DFT results

When VFe4Ga (C2/m) is calculated with r2SCAN, the states at the Fermi level is 0.59 per eV per atom.
We ran r2SCAN on Ba₃Sn₅ intermetallic (No. 63) and found that its states at the Fermi level is 0.46 per eV per atom.
We ran r2SCAN on Ti₂Zn₃Ga₃ intermetallic (No. 47) and found that its states at the Fermi level is 0.31 per eV per atom.
We ran r2SCAN on HfFe₄Al₈ intermetallic (No. 139) and found that its states at the Fermi level is 0.41 per eV per atom.